First-principles data

Formula & Symmetry & Functional & Calculated direct–fundamental bandgap difference (TASK) [eV] \\
\hline
sodium zinc orthosilicate & Pc & TASK & 0.20 \\
CaGa$_{4}$O$_{7}$ & C2/c & TASK & 0.00 \\
thortveitite-type indium germanate & - & TASK & 0.00 \\
Ca$_{3}$Al$_{2}$P$_{4}$ & C2/c & TASK & 0.00 \\
MgCdTe$_{2}$ & P$\bar{4}$m2 & TASK & 0.00 \\
CdZnGe$_{2}$P$_{4}$ & I$\bar{4}$ & TASK & 0.20 \\
CuGa$_{2}$AsS$_{2}$ & I$\bar{4}$m2 & TASK & 0.00 \\
triclinic CaGe$_{2}$O$_{5}$ & - & TASK & 0.02 \\
BaCdOTe & P6$_{3}$mc & TASK & 0.00 \\
LaScTeO6 & P312 & TASK & 0.03 \\
Na$_{2}$MgGeO$_{4}$ & Pc & TASK & 0.07 \\
ZnIn2SnSb4 & I-42m & TASK & 0.00 \\
AgGa$_{3}$P$_{2}$Se$_{2}$ & P$\bar{4}$m2 & TASK & 0.00 \\
Ag$_{2}$AlBSe$_{4}$ & I$\bar{4}$ & TASK & 0.04 \\
Ca$_{10}$(PO$_{4}$)$_{6}$Se & P$\bar{3}$ & TASK & 0.00 \\
Hg$_{2}$Cd$_{2}$ZnTe$_{5}$ & C2 & TASK & 0.00 \\
ZnInAsTe & R3m & TASK & 0.00 \\
calcium nitride & P$\bar{3}$m1 & TASK & 0.36 \\
Zn$_{2}$Si$_{2}$As$_{3}$P & C2 & TASK & 0.02 \\
In$_{3}$AsP$_{2}$ & Cc & TASK & 0.00 \\